## rhombohedral Ca2Pt3Si (R-3m)
HSE06 hybrid DFT results
computed band gap: 0.00 eV

## LaPd2Si3 (I4/mmm)
r2SCAN meta-GGA results
reflectance (450 nm): 45 %
reflectance (550 nm): 45 %
reflectance (633 nm): 48 %
reflectance (650 nm): 49 %

## LaFeO3 (Imma)
r2SCAN+U results
mean Bader basin volume (La): 17.6 Å³
mean Bader basin volume (Fe): 7.2 Å³
mean Bader basin volume (O): 12.0 Å³

## VCrRu (P4/nmm)
r2SCAN meta-GGA results
remark: With all its spins parallel, the crystal lies 65 meV per spin above this order in r2SCAN, which is far less than in the model. So its spins don't follow the model, and none of these values can be relied on
mean spins with what they induce (V): 0.43 μB
mean spins with what they induce (Cr): 1.85 μB

## ThAs (Pm-3m)
r2SCAN meta-GGA results
states at the Fermi level: 0.51 per eV per atom

## orthorhombic Ta3Mo13 (Amm2)
r2SCAN meta-GGA results
mean Bader charge (Ta): 0.62 e
mean Bader charge (Mo): -0.14 e

## orthorhombic K2NaAlSb2 (Ibam), recoil-free γ-ray resonance absorption by antimony-121
r2SCAN+rVV10 results
isomer shift against InSb (Sb): 1.01 mm/s
quadrupole coupling (Sb): 6.90 mm/s
field gradient Vzz (Sb): -15.7 ×10²¹ V/m²
field gradient's asymmetry (Sb): 0.12

## monoclinic ScIrO4 (P21/c)
r2SCAN meta-GGA results
mean electron mass: 2.40 electron masses

## tetragonal Sr2CuO2I2 (I4/mmm)
r2SCAN+U+rVV10 results
nearest neighbours (Cu–O): 2.01 Å
nearest neighbours (Sr–O): 2.60 Å
nearest neighbours (Sr–I): 3.33 Å

## tetragonal C12H28BrN (I-4)
r2SCAN + SOC results
r2SCAN gap with the coupling: 4.65 eV

## orthorhombic AgCrHfS4 (Imma)
r2SCAN meta-GGA results
mean electron mass: 0.60 electron masses

## tetragonal Ti2Mn2CoIrGe2 (P-4m2)
r2SCAN meta-GGA results
quadrupole coupling size (Co): 3.98 MHz
highest NQR line (Co): 0.852 MHz
field gradient Vzz (Ge): 0.41 ×10²¹ V/m²
field gradient's asymmetry (Ge): 0.91
quadrupole coupling size (Ge): 1.93 MHz
highest NQR line (Ge): 0.299 MHz

## rhombohedral Cs2VW3O12 (R-3m)
r2SCAN+U results
electrons per atom (filled shells, Cs 5p): 6.0
band centre from the valence band top (filled shells, Cs 5p): -7.94 eV
electrons per atom (filled shells, V 3d): 2.9
band centre from the valence band top (filled shells, V 3d): -3.82 eV
electrons per atom (filled shells, W 5d): 3.0
band centre from the valence band top (filled shells, W 5d): -5.86 eV

## orthorhombic FrGd2F7 (Cmmm)
r2SCAN meta-GGA results
hole mass (along a): 6.5 m_e

## Sr3Rh2Zn4 (C2/m)
r2SCAN meta-GGA results
mean Bader charge (Sr): 1.35 e
mean Bader charge (Rh): -1.30 e
mean Bader charge (Zn): -0.36 e

## monoclinic Hf2ZrFe2Pd2As4 (Pm)
r2SCAN meta-GGA results
energy of formation: -0.73 eV per atom